crystal; symmetry; theory; computed least direct gap [eV]
Mo₄As₂Se₁₁; P3; HSE06; 1.93